r2SCAN molecular dynamics run on NH2- and NH-containing a-Si3N4 in a rearranged atomic configuration, one impact of a neutral 25 eV H atom, perpendicular impact, aimed 1.12 Å laterally from a N atom lying 4.2 Å beneath the top and 0.41 Å from a Si atom 5.2 Å beneath the top, 0 K slab (remark: not checked against measurements; the slab is thin for this impact; one trajectory, not a mean; a learned potential made the glass) finished: kinetic energy of the transmitted H = 21.31 eV, share of its energy that the transmitted H keeps = 85.3 %, exit angle of the transmitted H (from the normal) = 22 degrees, scattering angle of the transmitted H (from its incident direction) = 22 degrees